DFT results

When Yb2ScTaO6 (P-1) is calculated with DFT (r2SCAN), the magnetic moment per atom is 0.00 μB/atom.
We ran DFT (r2SCAN) on Lu15Co16Ni17 intermetallic (R-3m, rhombohedral) (remark: the magnetic order is undecided) and found that its magnetic moment per atom is 0.44 μB/atom.
When GeN2O2Zn3 (Pmc21, orthorhombic) is calculated with the study of doping limits (r²SCAN, against HSE06's band edges), the p-type Fermi level limit above Ev is 1.29 eV and the n-type pinning energy below the CBM is -0.43 eV.
We ran hybrid DFT (HSE06) on CsCuTe (Cmcm) and found that its calculated smallest direct gap is 2.83 eV and its bandgap calculated with spin–orbit coupling (SOC) is 2.63 eV.
We ran r²SCAN+U on KNi3O6Sb (C2/m, monoclinic) (remark: the magnetic order is undecided) and found that its magnetic moment per atom is 0.18 μB/atom.
When CrGeO6Sb (P42nm, tetragonal) is calculated with r²SCAN+U, the magnetic moment per atom is 0.00 μB/atom.
We ran DFT (r2SCAN) on CdB2O4 (P63) and found that its modulus of elasticity in shear is 96 GPa and its Young's modulus E is 247 GPa.
When Al2Ga6HfTi2Zn (P4/mmm, tetragonal) is calculated with DFT (r2SCAN), the calculated E_gap is 0.00 eV.